Computed values

Q: What does r²SCAN give for YTiN2 [P1]?
A: The energy of formation is -1.88 eV per atom.

Q: What does r2SCAN+rVV10 give for IrMo3Te5 [P-1]?
A: The density is 7.51 g/cm³, the energy above competing phases is 48 meV/atom, the cohesive energy is 4.50 eV/atom and the states at Fermi level is 0.28 per eV per atom.

Task: estimate the r²SCAN result for rhombohedral K2Ba2GaGe2 [R-3m].
Answer: density 3.58 g/cm³, energy above competing phases 111 meV/atom, cohesive energy 2.71 eV/atom and states at Fermi level 0.40 per eV per atom

Task: estimate the r2SCAN+rVV10 result for Mo3Bi [P-3m1].
Answer: net moment 0.00 μB per atom

Q: What does r²SCAN give for rhombohedral Ga2V2S5 [R-3m]?
A: The energy of formation is -1.03 eV per atom.

Task: estimate the r2SCAN+rVV10 result for triclinic BiCrBPTe6 [P1] (remark: the magnetic order is undecided).
Answer: largest atomic moment 3.09 μB, magnetisation 0.12 T and lead of parallel spins over the best other order 1 meV per magnetic atom

Task: estimate the r²SCAN result for Mg3W5Ag2 [P4/mmm].
Answer: energy of formation 0.13 eV per atom

Task: estimate the r²SCAN result for Zr9C [P-3m1].
Answer: energy of formation -0.20 eV per atom

Q: What does r²SCAN give for orthorhombic BeB2C2 [Pmmn]?
A: The density is 2.33 g/cm³ and the cohesive energy is 6.43 eV/atom.

Q: What does DD-RSH-CAM with spin-orbit coupling give for NbO2F [R3m]?
A: The calculated excess of the least direct gap over the band gap by DD-RSH-CAM is 0.00 eV.

Q: What does r2SCAN+rVV10 give for monoclinic TeSe5 [C2]?
A: The volume is 27.9 Å³ per atom.

Q: What does r²SCAN give for the (0001) surface of Mg3MoN4 [P-62m]?
A: The ionization potential is 2.55 eV.